Calculated properties

Q: What does PET-OMAD-S (machine-learned potential) give for the Pb<sub>Bi</sub> defect in tetragonal Bi1 Pd5 Se1 (P4/mmm) (1 in every 4 substituted)?
A: The ΔE<sub>sub</sub> is -0.1 eV.

Q: What does r2SCAN+D3(BJ) give for Sb2SSeTe (Pm)?
A: The atomic volume is 28 Å3/atom.

Q: What does TASK give for the (100) surface of tetragonal Li1 Na1 O4 Se1 (I-4) (film thickness 13.2 Å)?
A: The conduction band minimum below the vacuum level is 1.8 eV.

Q: What does rev-vdW-DF2 give for trigonal In2 Se1 Te1 (P-3m1)?
A: The theoretical ε(lowest unoccupied) − ε(highest occupied) is 0.034 eV.

Task: estimate the MACE-MPA-0 (machine-learned potential) result for the (11-20) surface of trigonal Ba1 Fe1 O6 Te1 (P312) (film thickness 7.6 Å).
Answer: specific surface energy 0.6 J/m²

Q: What does GGA-PBEsol give for the (11-20) surface of rhombohedral Ga2 In3 P2 Sb3 (R3m) (film thickness 8.6 Å)?
A: The theoretical minimum direct band gap is 0.938 eV.

Task: estimate the rMS-RPBEl result for the (100) surface of orthorhombic N1 Ti1 Zr1 (Pmmn) (film thickness 9.5 Å).
Answer: DOS near E<sub>F</sub> (about ±0.2 eV) 0.777 states/eV per atom

Task: estimate the r2SCAN+SOC result for the (110) surface of tetragonal Ir8 Nb1 (I4/mmm) (film thickness 11.6 Å).
Answer: theoretical electronic band gap 0.0 eV

Q: What does r²SCAN give for Na substituting for Ca in SrCaPd4Sn2 (P-6m2) (1 in 4)?
A: The ΔE<sub>sub</sub> is 1.5 eV.

Task: estimate the vdW-DF3-opt1 result for the Cl<sub>C</sub> defect in alpha-titanium aluminum carbide 312 (1 in every 16 substituted).
Answer: DOS near E<sub>F</sub> (about ±0.4 eV) 0.381 states/eV per atom

Task: estimate the rev-vdW-DF2 result for monoclinic As1 S1 Sb1 Sn2 Te4 (C2/m).
Answer: mean Sb–neighbor distance (6 nearest neighbors) 3.084 angstrom and mean As–neighbor distance (6 nearest neighbors) 2.983 angstrom

Task: estimate the optB88-vdW result for the (110) surface of tetragonal Ni3 Pt2 (I4/mmm) (film thickness 7.6 Å) (remark: doubtful).
Answer: net magnetization 0.5 μB per atom

Q: What does HSE give for Cu substituting for Hf in rock-salt HfN (Fm-3m) (1 in 27) (remark: doubtful)?
A: The ΔE<sub>sub</sub> is 3.2 eV.

Q: What does GGA-PBEsol give for rhombohedral Ni1 Si2 Ti1 V2 (R-3m)?
A: The atomic volume is 15 Å3/atom.

Task: estimate the r²SCAN result for the (010) surface of orthorhombic Cu1 Ga2 Pd3 (Ibam) (film thickness 13.1 Å).
Answer: mean nearest-neighbour (NN) spacing 2.491 angstrom, film thickness measured between the outermost atomic centers 10.74 angstrom and closest atom–atom distance 2.464 angstrom

Task: estimate the r2SCANh result for rhombohedral In1 La1 Se2 (R-3m).
Answer: theoretical electronic band gap 1.8 eV

Task: estimate the r2SCAN+rVV10+SOC result for the (11-20) surface of rhombohedral nickel(II) telluride (R3m) (film thickness 5.2 Å).
Answer: work function φ 4.7 eV

Q: What does HSE12s give for the Cl<sub>O</sub> defect (next to 2 Cu) in orthorhombic dicalcium cuprate (Immm) (1 in every 15 substituted) (remark: doubtful: the cell isn't fully relaxed)?
A: The DOS near E<sub>F</sub> (about ±0.4 eV) is 0.009 states/eV per atom.

Task: estimate the rev-vdW-DF2 result for a 2D sheet of trigonal Al2 Br3 P3 Si2 (P31m) (1 layer thick).
Answer: cleavage energy 0.2 J/m²

Q: What does HSE give for rhombohedral Ag1 B1 C4 N3 P1 (R3m) (remark: doubtful: the cell and its end members may not have kept one structure)?
A: The formation energy referenced to the P-43m phases of AgBC<sub>4</sub>N<sub>4</sub> and AgBC<sub>4</sub>P<sub>4</sub> is -24.28 meV per atom.

Task: estimate the HISS result for the neutral Ti<sub>Sn</sub> defect in hexagonal Al1 C2 Sn1 Ti4 (P-6m2) (32-atom supercell).
Answer: DOS near E<sub>F</sub> (about ±0.4 eV) 0.359 states/eV per atom

Task: estimate the r²SCAN result for a neutral F interstitial in Sc4C2F (R-3m) (28-atom cell).
Answer: largest displacement of a host atom 1.155 angstrom

Task: estimate the MS-B86bl result for FeZn2Al6 (P-62m).
Answer: DOS near E<sub>F</sub> (about ±0.4 eV) 0.396 states/eV per atom

Task: estimate the HSE result for the S<sub>Se</sub> defect in tetragonal Se4 Sr5 Te1 (I4/m) (1 in every 16 substituted).
Answer: theoretical widest DOS gap near the Fermi level E<sub>F</sub> 2.922 eV and theoretical ε(lowest unoccupied) − ε(highest occupied) 2.922 eV

Q: What does r²SCAN give for a neutral Cu-on-Ni antisite in NiAg2Cu4 (I4mm) (35-atom cell, from the pure elements)?
A: The formation enthalpy is -0.1 eV.

Q: What does GGA-PBEsol give for the Ge<sub>B</sub> defect in orthorhombic B2 Li2 S5 (Cmcm) (1 in every 8 substituted) (remark: doubtful)?
A: The theoretical widest DOS gap near the Fermi level E<sub>F</sub> is 1.081 eV.

Q: What does DFT-LDA give for the neutral V<sub>Si</sub> defect (next to 6 Au and 3 Y) in trigonal Au1 Si1 Y1 (P31m) (27-atom supercell)?
A: The DOS near E<sub>F</sub> (about ±0.4 eV) is 0.316 states/eV per atom.

Task: estimate the r²SCAN result for the neutral V<sub>Lu</sub> defect in cubic H6 Lu1 Na1 Ru1 (F-43m) (36-atom supercell).
Answer: theoretical widest DOS gap near the Fermi level E<sub>F</sub> 1.477 eV and theoretical ε(lowest unoccupied) − ε(highest occupied) 0.422 eV

Q: What does SCAN+rVV10 give for cubic K1 Na2 P1 (Fm-3m) (remark: doubtful: it includes the strain energy of another functional's geometry)?
A: The heat of formation is -0.4 eV/atom.

Q: What does TPSS give for the (001) surface of tetragonal Cl4 Cs2 Mg1 (I4/mmm) (film thickness 8.4 Å)?
A: The valence band maximum below the vacuum level is 5.7 eV.

Task: estimate the r²SCAN result for a (010) film of TaPd6Cu5 (about 12 Å thick ({110} on the underlying tetragonal axes), with Ni for the outermost Cu).
Answer: DOS near E<sub>F</sub> (about ±0.2 eV) 0.471 states/eV per atom, spin polarization P close to the Fermi level -37.04 % and highest spin moment of any atom 0.947 μB

Task: estimate the HSE result for the In<sub>Cd</sub> defect in orthorhombic As3 Cd2 Cs1 Mg2 (Pmmm) (1 in every 8 substituted) (remark: doubtful: it includes the strain energy of another functional's geometry).
Answer: ΔE<sub>sub</sub> 0.8 eV